First-principles data

With rev-vdW-DF2, we obtain for Ru(0001): cyclo[C(CHC)CCHCHCH]* → cyclo[C(CHC)CCCHCH]* + H* a C-H distance in the transition state (breaking bond) of 1.63 Å, a magnitude of the transition state's imaginary frequency (rigid slab) of 869 cm-1, a net Bader charge on the adsorbate in the transition state of -1.14 e and a zero-point correction to the forward barrier of -0.11 eV.

Calculations on Mo(CH2CHCH2)(ads) → Mo(CH2CHCH)(ads) + H(ads) on the Mo(110) surface with rev-vdW-DF2 yield a C-H distance in the transition state (breaking bond) of 1.53 Å, a magnitude of the transition state's imaginary frequency (rigid slab) of 999 cm-1, a net Bader charge on the adsorbate in the transition state of -1.06 e and a zero-point correction to the forward barrier of -0.15 eV.

Calculations on the reaction CH2* → CH* + H* on Rh(111) with rev-vdW-DF2 yield a C-H distance in the transition state (breaking bond) of 1.44 Å, a magnitude of the transition state's imaginary frequency (rigid slab) of 595 cm-1, a net Bader charge on the adsorbate in the transition state of -0.25 e and a zero-point correction to the forward barrier of -0.06 eV.